Within DFT-HSE06, S on Zr's site in amorphous ZrO2 (mean over sites) (remark: this method failed its lab check; a learned potential made the glass) is found to have a (+/2+) defect level above the top of the valence band of 4.03 eV, a (+/2+) defect level below the bottom of the conduction band of 1.18 eV, a (0/+) defect level above the top of the valence band of 1.21 eV, a (0/+) defect level below the bottom of the conduction band of 4.00 eV, a (-/0) defect level above the top of the valence band of 3.90 eV and a (-/0) defect level below the bottom of the conduction band of 1.31 eV.

Re_Hf in amorphous HfSiO4 (site-averaged) was studied in DFT-HSE06 (remark: this method failed its lab check; a learned potential made the glass), where its (-/0) defect level above the top of the valence band equals 4.06 eV, its (-/0) defect level below the bottom of the conduction band equals 1.88 eV, its (0/2+) defect level above the top of the valence band equals 2.49 eV and its (0/2+) defect level below the bottom of the conduction band equals 3.45 eV.

Within DFT-r2SCAN, interstitial Ag in amorphous Si4O5N2 (mean over sites) (remark: the same calculation in HSE06 failed its lab check in oxides; a learned potential made the glass) is found to have a (+/2+) defect level above the top of the valence band of -0.93 eV, a (0/+) defect level above the top of the valence band of 2.79 eV, a (-/0) defect level above the top of the valence band of 2.96 eV and a (-/+) defect level above the top of the valence band of 2.87 eV.

F on O's site in amorphous SnO2 (mean over sites) was studied in DFT-r2SCAN (remark: the same calculation in HSE06 failed its lab check; a learned potential made the glass; only 1 of 6 sites gave a value), where its (0/+) defect level above the top of the valence band equals 2.62 eV.